Task: estimate the r2SCAN+rVV10 result for NbHfS (P4/nmm).
Answer: net magnetic moment 0.00 μB/atom